## Fe-for-Ti substitution at the (110) 180° domain wall of tetragonal PbTiO$_3$, epitaxially strained to SrTiO$_3$ (a and b fixed), charge state q = -1, defect at fractional coordinates (0.5, 0.5, 0.5) of the non-polar parent cell, one defect per 91 Å² of wall
r2SCAN+rVV10 results
distance from Fe to its nearest bonded neighbor at the lowest-energy domain-wall site: 1.92 angstrom
Bader charge on Fe at the lowest-energy domain-wall site: 1.85 e
magnetic moment of Fe (at its best place at the wall): 4.05 μB
shortest iron bond in the energetically preferred domain: 1.85 angstrom
q$_{Bader}$(Fe) in the preferred domain: 1.84 e
magnetic moment of Fe (in its preferred domain): 4.03 μB